Within PET-MAD-S 1.6 (machine-learned potential), Zr4Hf4C3N5 (space group #8) is found to have a bulk modulus B of 209 GPa.
tungsten molybdenum nitride (WMoN2) (space group #156) (P3m1 ordering, 6% unlike pairs) was studied in GGA-PBEsol, where its electronic density of states near the Fermi level (within about 0.4 eV) equals 0.368 states/eV per atom and its configurational energy relative to the ordered P3m1 structure containing 12% unlike pairs equals 2.850 meV/atom.